First-principles data

Experiment gives B2W (hexagonal) a density of 12.75 g/cm³. B2W (space group Pmmn) was studied in r2SCAN, where its ρ_calc equals 11.94 g/cm3, its decomposition energy ΔEd (compound minus competing phases) equals 13 meV per atom, its cohesion energy equals 7.14 eV per atom and its density of states at the Fermi level equals 0.14 per eV per atom.
Ba13CaAcBi7In6O42 (space group R3) was studied in r2SCANh, where its ρ_calc equals 7.57 g/cm3 and its decomposition energy ΔEd (compound minus competing phases) equals 26 meV per atom.
Within r2SCAN, O5Ti2Tl2 (space group C2/m) is found to have a ρ_calc of 6.66 g/cm3, a decomposition energy ΔEd (compound minus competing phases) of 38 meV per atom and a cohesion energy of 5.53 eV per atom.
Ca5Ir3O12 (space group P-62m) was studied in r2SCAN, where its ρ_calc equals 6.57 g/cm3, its decomposition energy ΔEd (compound minus competing phases) equals -27 meV per atom, its cohesion energy equals 5.45 eV per atom and its density of states at the Fermi level equals 0.15 per eV per atom.
Within r2SCAN, Ag2SnTe4Y (space group R-3m) is found to have a ρ_calc of 6.78 g/cm3, a decomposition energy ΔEd (compound minus competing phases) of 42 meV per atom, a cohesion energy of 3.38 eV per atom and a density of states at the Fermi level of 0.17 per eV per atom.
Within r2SCAN, C2IrLa (space group P4_1) is found to have a ρ_calc of 9.68 g/cm3, a decomposition energy ΔEd (compound minus competing phases) of 12 meV per atom, a cohesion energy of 6.99 eV per atom and a density of states at the Fermi level of 0.15 per eV per atom.
Within r2SCAN+rVV10, Ag2CsO4V (space group I-42d) is found to have a ρ_calc of 6.11 g/cm3 and a cohesion energy of 4.48 eV per atom.
Within r2SCAN, AsBGe30Ni26Pt6 (space group Pm) is found to have a ρ_calc of 9.34 g/cm3, a decomposition energy ΔEd (compound minus competing phases) of 28 meV per atom, a cohesion energy of 4.67 eV per atom and a density of states at the Fermi level of 0.27 per eV per atom.
When O4PSb (P21/m) is measured, the density is 4.45 g/cm³ (X-ray density). O4PSb (space group P2_1/m) was studied in r2SCAN+rVV10, where its ρ_calc equals 4.46 g/cm3, its decomposition energy ΔEd (compound minus competing phases) equals -73 meV per atom and its cohesion energy equals 5.02 eV per atom.
Ge3MoTe3O2F16 (space group C2) was studied in r2SCAN+D4, where its ρ_calc equals 4.52 g/cm3 and its decomposition energy ΔEd (compound minus competing phases) equals -2 meV per atom.
NbCuAu7In (space group Cm) was studied in HSE06, where its ρ_calc equals 15.84 g/cm3 and its decomposition energy ΔEd (compound minus competing phases) equals 33 meV per atom.
Within r2SCAN, C2TiV2Zn (space group P-6m2) is found to have a ρ_calc of 5.79 g/cm3, a decomposition energy ΔEd (compound minus competing phases) of 37 meV per atom, a cohesion energy of 5.71 eV per atom and a density of states at the Fermi level of 0.27 per eV per atom.
AlGaGe2SeTe (space group R3m) was studied in r2SCAN+rVV10, where its ρ_calc equals 4.79 g/cm3, its decomposition energy ΔEd (compound minus competing phases) equals 19 meV per atom and its cohesion energy equals 3.77 eV per atom.
3C-CGe was studied in r2SCAN, where its ρ_calc equals 5.88 g/cm3 and its cohesion energy equals 5.36 eV per atom.
Within r2SCAN, Ta2W7 (space group Im-3m) (ISPIN = 1) is found to have a ρ_calc of 18.69 g/cm3, a cohesion energy of 8.06 eV per atom and a density of states at the Fermi level of 0.306 per eV per atom.
Within r2SCAN+rVV10, Mg3Rh2Cu2CdSb4 (space group Pm) is found to have a ρ_calc of 7.01 g/cm3, a decomposition energy ΔEd (compound minus competing phases) of 27 meV per atom, a cohesion energy of 3.53 eV per atom and a density of states at the Fermi level of 0.39 per eV per atom.